DFT results

crystal & symmetry & case & method & result \\
\hline
La$_2$CdSi$_2$ & Immm & - & r2SCAN+rVV10 & volume 24.7 Å³/atom \\
BN & F-43m & uniaxially strained by +3.6% along [001], zero transverse strain & HISS & lowest optical phonon at the zone centre (negative if imaginary) 1048 cm⁻¹ \\